| formula | case | method | remark | quadrupolar coupling constant of ⁹¹Zr [MHz] |
|---|---|---|---|---|
| m-zirconia | complex formed by a Ti-for-Zr substitution and a N-for-O substitution, charge +2, spin 1/2, on the O site with 3 Zr at a mean 2.09 Å, about C1 symmetry, nucleus: Zr with 6 O at 2.05 to 2.27 Å and 1 N at 2.37 Å, 2.37 Å from the atom with the most spin | r2SCAN on HSE06 geometries | not checked against measurements | 29.9 |